First-principles data

Q: What does HISS give for ScZnGaAl (space group Pmmm)?
A: The calculated band gap Eg is 0.00 eV.

Q: What does rVV10 give for BaTaNbO6 (space group Cm) (+1.5% uniaxial strain along [001], other dimensions held)?
A: The calculated band gap Eg is 3.65 eV.

Task: estimate the GGA-PBEsol result for RbAlBr₆ (space group P1).
Answer: average volume per atom 38.1 Å³/atom

Q: What does HISS give for Pt4ZrS5Se5 (space group P3m1)?
A: The calculated smallest direct gap is 1.475 eV.